Computed values

According to hybrid DFT (HSE06), monoclinic AgO has a HSE06 lattice thermal conductivity in the a direction at 300 K from the phonon BTE of 10.40 W/(m K), a phononic thermal conductivity κph parallel to the crystallographic b axis at 300 K from the BTE at the HSE06 level of 6.66 W/(m K), a lattice part of the thermal conductivity parallel to c at 300 K (Boltzmann transport theory, HSE06 hybrid DFT) of 12.03 W/(m K), a phonon mean free path at 50% cumulative lattice thermal conductivity at 300 K (BTE, HSE06) of 21.1 nm, a direction-averaged LTC in the isotopically pure limit at 300 K (phonon BTE at the HSE06 level) of 9.51 W/(m K) and a four-phonon scattering fraction for heat-carrying phonons at 300 K (BTE, HSE06) of 16.8 %.

At the hybrid DFT (HSE06) level, Ca5V3O13 [P63/m] (remark: without scattering by spins) shows a HSE06 lattice thermal conductivity in the a direction at 300 K from the phonon BTE of 1.85 W/(m K), a phononic thermal conductivity κph parallel to the crystallographic b axis at 300 K from the BTE at the HSE06 level of 1.85 W/(m K), a lattice part of the thermal conductivity parallel to c at 300 K (Boltzmann transport theory, HSE06 hybrid DFT) of 2.18 W/(m K), a direction-averaged LTC in the isotopically pure limit at 300 K (phonon BTE at the HSE06 level) of 1.98 W/(m K) and a lattice thermal conductivity along the most conductive direction at 300 K from the Boltzmann transport equation with HSE06 of 2.18 W/(m K).

According to hybrid DFT (HSE06), LiYSiO4 [P21/c] has a HSE06 lattice thermal conductivity in the a direction at 300 K from the phonon BTE of 7.77 W/(m K), a phononic thermal conductivity κph parallel to the crystallographic b axis at 300 K from the BTE at the HSE06 level of 6.53 W/(m K), a lattice part of the thermal conductivity parallel to c at 300 K (Boltzmann transport theory, HSE06 hybrid DFT) of 5.62 W/(m K), a phonon mean free path at 50% cumulative lattice thermal conductivity at 300 K (BTE, HSE06) of 40.0 nm, a direction-averaged LTC in the isotopically pure limit at 300 K (phonon BTE at the HSE06 level) of 6.53 W/(m K) and a four-phonon scattering fraction for heat-carrying phonons at 300 K (BTE, HSE06) of 4.0 %.

According to hybrid DFT (HSE06), Zn4OTe3 [P-43m] has a HSE06 lattice thermal conductivity in the a direction at 300 K from the phonon BTE of 3.06 W/(m K), a phononic thermal conductivity κph parallel to the crystallographic b axis at 300 K from the BTE at the HSE06 level of 3.06 W/(m K), a lattice part of the thermal conductivity parallel to c at 300 K (Boltzmann transport theory, HSE06 hybrid DFT) of 3.06 W/(m K), a phonon mean free path at 50% cumulative lattice thermal conductivity at 300 K (BTE, HSE06) of 29.0 nm, a direction-averaged LTC in the isotopically pure limit at 300 K (phonon BTE at the HSE06 level) of 3.11 W/(m K) and a four-phonon scattering fraction for heat-carrying phonons at 300 K (BTE, HSE06) of 17.9 %.

According to hybrid DFT (HSE06), CuZn2GaTe4 [I-42m] has a HSE06 lattice thermal conductivity in the a direction at 300 K from the phonon BTE of 10.51 W/(m K), a phononic thermal conductivity κph parallel to the crystallographic b axis at 300 K from the BTE at the HSE06 level of 10.51 W/(m K), a lattice part of the thermal conductivity parallel to c at 300 K (Boltzmann transport theory, HSE06 hybrid DFT) of 10.98 W/(m K), a phonon mean free path at 50% cumulative lattice thermal conductivity at 300 K (BTE, HSE06) of 183.3 nm, a direction-averaged LTC in the isotopically pure limit at 300 K (phonon BTE at the HSE06 level) of 10.90 W/(m K) and a four-phonon scattering fraction for heat-carrying phonons at 300 K (BTE, HSE06) of 14.8 %.

According to hybrid DFT (HSE06), Ca3Sn2N2 [I4/mmm] (remark: without scattering by electrons; metallic, and in good metals electrons carry most of the heat; the lattice part leaves out scattering by electrons, so may be too high) has a HSE06 lattice thermal conductivity in the a direction at 300 K from the phonon BTE of 4.09 W/(m K), a phononic thermal conductivity κph parallel to the crystallographic b axis at 300 K from the BTE at the HSE06 level of 4.09 W/(m K), a lattice part of the thermal conductivity parallel to c at 300 K (Boltzmann transport theory, HSE06 hybrid DFT) of 2.90 W/(m K), a direction-averaged LTC in the isotopically pure limit at 300 K (phonon BTE at the HSE06 level) of 3.76 W/(m K) and a lattice thermal conductivity along the most conductive direction at 300 K from the Boltzmann transport equation with HSE06 of 4.09 W/(m K).

At the hybrid DFT (HSE06) level, BeCdGe2P4 [I-4] shows a HSE06 lattice thermal conductivity in the a direction at 300 K from the phonon BTE of 22.88 W/(m K), a phononic thermal conductivity κph parallel to the crystallographic b axis at 300 K from the BTE at the HSE06 level of 22.88 W/(m K), a lattice part of the thermal conductivity parallel to c at 300 K (Boltzmann transport theory, HSE06 hybrid DFT) of 19.49 W/(m K), a phonon mean free path at 50% cumulative lattice thermal conductivity at 300 K (BTE, HSE06) of 433.1 nm, a direction-averaged LTC in the isotopically pure limit at 300 K (phonon BTE at the HSE06 level) of 23.68 W/(m K) and a four-phonon scattering fraction for heat-carrying phonons at 300 K (BTE, HSE06) of 6.5 %.

At the hybrid DFT (HSE06) level, Y2O3 [R-3c] shows a HSE06 lattice thermal conductivity in the a direction at 300 K from the phonon BTE of 13.00 W/(m K), a phononic thermal conductivity κph parallel to the crystallographic b axis at 300 K from the BTE at the HSE06 level of 13.00 W/(m K), a lattice part of the thermal conductivity parallel to c at 300 K (Boltzmann transport theory, HSE06 hybrid DFT) of 12.17 W/(m K), a phonon mean free path at 50% cumulative lattice thermal conductivity at 300 K (BTE, HSE06) of 89.8 nm, a direction-averaged LTC in the isotopically pure limit at 300 K (phonon BTE at the HSE06 level) of 12.72 W/(m K) and a four-phonon scattering fraction for heat-carrying phonons at 300 K (BTE, HSE06) of 3.0 %. When Y2O3 (bixbyite, Ia-3) is measured, the thermal conductivity is 13.6 W/(m K) (298 K). When Y2O3 (cubic, Ia-3) is measured, the thermal conductivity is 13.4 W/(m K) (single crystal).

At the hybrid DFT (HSE06) level, theta-Al2O3 shows a HSE06 lattice thermal conductivity in the a direction at 300 K from the phonon BTE of 27.51 W/(m K), a phononic thermal conductivity κph parallel to the crystallographic b axis at 300 K from the BTE at the HSE06 level of 48.76 W/(m K), a lattice part of the thermal conductivity parallel to c at 300 K (Boltzmann transport theory, HSE06 hybrid DFT) of 33.75 W/(m K), a phonon mean free path at 50% cumulative lattice thermal conductivity at 300 K (BTE, HSE06) of 51.4 nm, a direction-averaged LTC in the isotopically pure limit at 300 K (phonon BTE at the HSE06 level) of 36.97 W/(m K) and a four-phonon scattering fraction for heat-carrying phonons at 300 K (BTE, HSE06) of 3.4 %. Experiment gives Al2O3 (corundum, R-3c) a thermal conductivity of 0.3 W/(cm K), or 30 W/(m K) (in the basal plane, 298 K). Experiment gives Al2O3 (α, corundum, R-3c) a thermal conductivity of 33 W/(m K) (single crystal, along c, undoped).

According to hybrid DFT (HSE06), MgZnS2 [P-4m2] has a HSE06 lattice thermal conductivity in the a direction at 300 K from the phonon BTE of 18.71 W/(m K), a phononic thermal conductivity κph parallel to the crystallographic b axis at 300 K from the BTE at the HSE06 level of 18.71 W/(m K), a lattice part of the thermal conductivity parallel to c at 300 K (Boltzmann transport theory, HSE06 hybrid DFT) of 14.93 W/(m K), a phonon mean free path at 50% cumulative lattice thermal conductivity at 300 K (BTE, HSE06) of 90.8 nm, a direction-averaged LTC in the isotopically pure limit at 300 K (phonon BTE at the HSE06 level) of 18.40 W/(m K) and a four-phonon scattering fraction for heat-carrying phonons at 300 K (BTE, HSE06) of 9.3 %.

At the hybrid DFT (HSE06) level, Lu2HgO4 [C2/m] shows a HSE06 lattice thermal conductivity in the a direction at 300 K from the phonon BTE of 3.85 W/(m K), a phononic thermal conductivity κph parallel to the crystallographic b axis at 300 K from the BTE at the HSE06 level of 3.30 W/(m K), a lattice part of the thermal conductivity parallel to c at 300 K (Boltzmann transport theory, HSE06 hybrid DFT) of 3.47 W/(m K), a phonon mean free path at 50% cumulative lattice thermal conductivity at 300 K (BTE, HSE06) of 25.9 nm, a direction-averaged LTC in the isotopically pure limit at 300 K (phonon BTE at the HSE06 level) of 3.36 W/(m K) and a four-phonon scattering fraction for heat-carrying phonons at 300 K (BTE, HSE06) of 18.0 %.

At the hybrid DFT (HSE06) level, Ac2Be2O5 [C2/c] shows a HSE06 lattice thermal conductivity in the a direction at 300 K from the phonon BTE of 2.90 W/(m K), a phononic thermal conductivity κph parallel to the crystallographic b axis at 300 K from the BTE at the HSE06 level of 2.47 W/(m K), a lattice part of the thermal conductivity parallel to c at 300 K (Boltzmann transport theory, HSE06 hybrid DFT) of 2.70 W/(m K), a phonon mean free path at 50% cumulative lattice thermal conductivity at 300 K (BTE, HSE06) of 3.8 nm, a direction-averaged LTC in the isotopically pure limit at 300 K (phonon BTE at the HSE06 level) of 2.69 W/(m K) and a four-phonon scattering fraction for heat-carrying phonons at 300 K (BTE, HSE06) of 15.4 %.

According to hybrid DFT (HSE06), La2S3 [Pnma] has a HSE06 lattice thermal conductivity in the a direction at 300 K from the phonon BTE of 2.18 W/(m K), a phononic thermal conductivity κph parallel to the crystallographic b axis at 300 K from the BTE at the HSE06 level of 3.40 W/(m K), a lattice part of the thermal conductivity parallel to c at 300 K (Boltzmann transport theory, HSE06 hybrid DFT) of 1.71 W/(m K), a phonon mean free path at 50% cumulative lattice thermal conductivity at 300 K (BTE, HSE06) of 19.7 nm, a direction-averaged LTC in the isotopically pure limit at 300 K (phonon BTE at the HSE06 level) of 2.44 W/(m K) and a four-phonon scattering fraction for heat-carrying phonons at 300 K (BTE, HSE06) of 4.5 %. Measurements on La2S3 (phase not stated) find a thermal conductivity of 2.3 W/(m K) (293 K). Measurements on La2S3 (γ, Th3P4-defect structure, I-43d) find a thermal conductivity of 2.3 W/(m K).

At the hybrid DFT (HSE06) level, AgBSeS [Cc] shows a HSE06 lattice thermal conductivity in the a direction at 300 K from the phonon BTE of 1.71 W/(m K), a phononic thermal conductivity κph parallel to the crystallographic b axis at 300 K from the BTE at the HSE06 level of 1.37 W/(m K), a lattice part of the thermal conductivity parallel to c at 300 K (Boltzmann transport theory, HSE06 hybrid DFT) of 1.51 W/(m K), a phonon mean free path at 50% cumulative lattice thermal conductivity at 300 K (BTE, HSE06) of 7.1 nm, a direction-averaged LTC in the isotopically pure limit at 300 K (phonon BTE at the HSE06 level) of 1.52 W/(m K) and a four-phonon scattering fraction for heat-carrying phonons at 300 K (BTE, HSE06) of 20.7 %.

According to hybrid DFT (HSE06), YCu2ScTe4 [P2/m] has a HSE06 lattice thermal conductivity in the a direction at 300 K from the phonon BTE of 1.23 W/(m K), a phononic thermal conductivity κph parallel to the crystallographic b axis at 300 K from the BTE at the HSE06 level of 2.23 W/(m K), a lattice part of the thermal conductivity parallel to c at 300 K (Boltzmann transport theory, HSE06 hybrid DFT) of 1.49 W/(m K), a phonon mean free path at 50% cumulative lattice thermal conductivity at 300 K (BTE, HSE06) of 30.5 nm, a direction-averaged LTC in the isotopically pure limit at 300 K (phonon BTE at the HSE06 level) of 1.66 W/(m K) and a four-phonon scattering fraction for heat-carrying phonons at 300 K (BTE, HSE06) of 17.0 %.

According to hybrid DFT (HSE06), β-VO(SO4) [Pnma] (remark: without scattering by spins) has a HSE06 lattice thermal conductivity in the a direction at 300 K from the phonon BTE of 3.31 W/(m K), a phononic thermal conductivity κph parallel to the crystallographic b axis at 300 K from the BTE at the HSE06 level of 4.70 W/(m K), a lattice part of the thermal conductivity parallel to c at 300 K (Boltzmann transport theory, HSE06 hybrid DFT) of 2.79 W/(m K), a direction-averaged LTC in the isotopically pure limit at 300 K (phonon BTE at the HSE06 level) of 3.63 W/(m K) and a lattice thermal conductivity along the most conductive direction at 300 K from the Boltzmann transport equation with HSE06 of 4.70 W/(m K).

According to hybrid DFT (HSE06), Cu2MgSiSe2S2 [C2] has a HSE06 lattice thermal conductivity in the a direction at 300 K from the phonon BTE of 4.24 W/(m K), a phononic thermal conductivity κph parallel to the crystallographic b axis at 300 K from the BTE at the HSE06 level of 4.19 W/(m K), a lattice part of the thermal conductivity parallel to c at 300 K (Boltzmann transport theory, HSE06 hybrid DFT) of 4.41 W/(m K), a phonon mean free path at 50% cumulative lattice thermal conductivity at 300 K (BTE, HSE06) of 124.4 nm, a direction-averaged LTC in the isotopically pure limit at 300 K (phonon BTE at the HSE06 level) of 4.24 W/(m K) and a 4-phonon to total scattering rate ratio τ_4ph⁻¹/τ_tot⁻¹ for heat-carrying modes at 300 K (HSE06) of 12.7 %.

At the hybrid DFT (HSE06) level, HgGa4As4S [R3m] shows a HSE06 lattice thermal conductivity in the a direction at 300 K from the phonon BTE of 9.16 W/(m K), a phononic thermal conductivity κph parallel to the crystallographic b axis at 300 K from the BTE at the HSE06 level of 9.16 W/(m K), a lattice part of the thermal conductivity parallel to c at 300 K (Boltzmann transport theory, HSE06 hybrid DFT) of 1.74 W/(m K), a phonon mean free path at 50% cumulative lattice thermal conductivity at 300 K (BTE, HSE06) of 30.6 nm, a direction-averaged LTC in the isotopically pure limit at 300 K (phonon BTE at the HSE06 level) of 6.78 W/(m K) and a four-phonon scattering fraction for heat-carrying phonons at 300 K (BTE, HSE06) of 15.0 %.

According to hybrid DFT (HSE06), Fe2O2(TeO3) [P21/c] (remark: without scattering by spins) has a HSE06 lattice thermal conductivity in the a direction at 300 K from the phonon BTE of 4.19 W/(m K), a phononic thermal conductivity κph parallel to the crystallographic b axis at 300 K from the BTE at the HSE06 level of 4.08 W/(m K), a lattice part of the thermal conductivity parallel to c at 300 K (Boltzmann transport theory, HSE06 hybrid DFT) of 3.75 W/(m K), a direction-averaged LTC in the isotopically pure limit at 300 K (phonon BTE at the HSE06 level) of 4.04 W/(m K) and a lattice thermal conductivity along the most conductive direction at 300 K from the Boltzmann transport equation with HSE06 of 4.24 W/(m K).

According to hybrid DFT (HSE06), FeAlTeO6 [P-31c] (remark: without scattering by spins) has a HSE06 lattice thermal conductivity in the a direction at 300 K from the phonon BTE of 11.78 W/(m K), a phononic thermal conductivity κph parallel to the crystallographic b axis at 300 K from the BTE at the HSE06 level of 11.78 W/(m K), a lattice part of the thermal conductivity parallel to c at 300 K (Boltzmann transport theory, HSE06 hybrid DFT) of 9.48 W/(m K), a direction-averaged LTC in the isotopically pure limit at 300 K (phonon BTE at the HSE06 level) of 11.14 W/(m K) and a lattice thermal conductivity along the most conductive direction at 300 K from the Boltzmann transport equation with HSE06 of 11.78 W/(m K).

At the hybrid DFT (HSE06) level, CaGaO(BO3) [Ccc2] shows a HSE06 lattice thermal conductivity in the a direction at 300 K from the phonon BTE of 3.38 W/(m K), a phononic thermal conductivity κph parallel to the crystallographic b axis at 300 K from the BTE at the HSE06 level of 3.09 W/(m K), a lattice part of the thermal conductivity parallel to c at 300 K (Boltzmann transport theory, HSE06 hybrid DFT) of 4.08 W/(m K), a phonon mean free path at 50% cumulative lattice thermal conductivity at 300 K (BTE, HSE06) of 40.8 nm, a direction-averaged LTC in the isotopically pure limit at 300 K (phonon BTE at the HSE06 level) of 3.53 W/(m K) and a four-phonon scattering fraction for heat-carrying phonons at 300 K (BTE, HSE06) of 15.2 %.

At the hybrid DFT (HSE06) level, AuCrSe2 [R-3m] (remark: without scattering by spins) shows a HSE06 lattice thermal conductivity in the a direction at 300 K from the phonon BTE of 10.85 W/(m K), a phononic thermal conductivity κph parallel to the crystallographic b axis at 300 K from the BTE at the HSE06 level of 10.85 W/(m K), a lattice part of the thermal conductivity parallel to c at 300 K (Boltzmann transport theory, HSE06 hybrid DFT) of 17.33 W/(m K), a direction-averaged LTC in the isotopically pure limit at 300 K (phonon BTE at the HSE06 level) of 13.25 W/(m K) and a lattice thermal conductivity along the most conductive direction at 300 K from the Boltzmann transport equation with HSE06 of 17.33 W/(m K).

At the hybrid DFT (HSE06) level, BaMg3GeN4 [Cm] shows a HSE06 lattice thermal conductivity in the a direction at 300 K from the phonon BTE of 5.84 W/(m K), a phononic thermal conductivity κph parallel to the crystallographic b axis at 300 K from the BTE at the HSE06 level of 10.28 W/(m K), a lattice part of the thermal conductivity parallel to c at 300 K (Boltzmann transport theory, HSE06 hybrid DFT) of 5.50 W/(m K), a phonon mean free path at 50% cumulative lattice thermal conductivity at 300 K (BTE, HSE06) of 48.7 nm, a direction-averaged LTC in the isotopically pure limit at 300 K (phonon BTE at the HSE06 level) of 7.13 W/(m K) and a four-phonon scattering fraction for heat-carrying phonons at 300 K (BTE, HSE06) of 5.2 %.

At the hybrid DFT (HSE06) level, Zn2SeS [P-4m2] shows a HSE06 lattice thermal conductivity in the a direction at 300 K from the phonon BTE of 19.45 W/(m K), a phononic thermal conductivity κph parallel to the crystallographic b axis at 300 K from the BTE at the HSE06 level of 19.45 W/(m K), a lattice part of the thermal conductivity parallel to c at 300 K (Boltzmann transport theory, HSE06 hybrid DFT) of 16.79 W/(m K), a phonon mean free path at 50% cumulative lattice thermal conductivity at 300 K (BTE, HSE06) of 272.3 nm, a direction-averaged LTC in the isotopically pure limit at 300 K (phonon BTE at the HSE06 level) of 19.48 W/(m K) and a four-phonon scattering fraction for heat-carrying phonons at 300 K (BTE, HSE06) of 13.0 %.